Simulation summary

Mg3ZnSe2Te2 (Pmm2) / GGA-PBEsol / volume: 28.4 Å³/atom